At the r2SCAN with HSE06's shift level, a-(Al2O3)0.429(SiO2)0.314(TiO2)0.257 (remark: a learned potential made the glass) shows a calculated Tauc gap energy ET of 4.343 eV and a n at 633 nm of 1.746.